First-principles data

According to HSE06, neutral antisite Pb on the S sublattice (next to 6 Pb) in BaPb₂S₃ (P3̄m1) (24-atom supercell) has a computed largest energy gap near the Fermi level of 0.273 eV, a computed HOMO-LUMO gap of 0.000 eV, a net spin magnetization integrated over the cell of 2 μB and a maximum spin magnetic moment on a single atom of 0.425 μB.
At the MACE-MPA-0 (machine-learned potential) level, the (110) surface of CrNi5 (P4/mmm) (6.9 Å film) shows a surface energy σ of 2.8 J/m^2.
At the HSE06 level, Al at the Ga position (4-fold site) in SrRh₂Ga₂ (Cmme) (1-in-12 replacement) shows a substitutional energy of -0.2 eV.
At the r2SCAN level, a neutral Mo-on-Te antisite (site 3 of 4) in MoVTe4 (P-3m1) (36-atom cell, from the pure elements) (remark: doubtful: it includes the strain energy of another functional's geometry) shows a formation enthalpy of 3.0 eV.
At the PBEsol level, a thin film exposing the (010) face of CN (t ≈ 11 Å, outermost C atoms replaced with Si) shows a DOS within ~0.2 eV of EF of 0.232 states/eV per atom.
At the r²SCAN+SOC level, Bi substituting for Se (next to 6 Pb) in Pb4SnS3Se2 (Cm) (1 in 6) (remark: doubtful: it includes the strain energy of another functional's geometry) shows a substitutional energy of 2.1 eV.
At the SCAN+rVV10 level, V₃S₄ (P6₃/m) shows a computed electronic band gap of 0.0 eV.
At the PBEsol level, Zr₂CoRh₂Ni₃ (F222) shows a DOS within ~0.4 eV of EF of 0.891 states/eV per atom, a spin polarisation of the electronic states near the Fermi level of -27.45 %, a maximum spin magnetic moment on a single atom of 0.993 μB and an excess enthalpy over a mechanical mixture of Pmmm Zr₂Rh₃Ni₃ and Pmmm Zr₂Co₃Ni₃ of 6.103 meV per atom.
At the r2SCAN level, Pd at the Ru position in CsCl-type RuSi (Pm3̄m) (1-in-16 replacement) shows a lattice parameter a of 2.923 angstrom, a mean dopant-site bond length (CN = 8) of 2.576 angstrom and a lattice volume change on a per-atom basis of 0.977 %.
At the r²SCAN+D3(BJ)-ATM level, a neutral missing Mo atom (next to 6 As, 3 Mo and 2 Nb) in NbMo₃As₆ (Cm) (30-atom supercell, elemental reference states) shows a formation enthalpy of 2.6 eV.
According to optPBE-vdW, the (110) surface of GdRhSi (Pnma) (3.7 Å film) (remark: doubtful: it includes the strain energy of another functional's geometry) has a surface energy σ of 1.6 J/m^2.
At the SevenNet-l3i5 (machine-learned potential) level, the (1 1 0) facet of Ca₂PtPd (Fm3̄m) (thickness t = 7.3 Å) shows a surface energy σ of 0.5 J/m^2.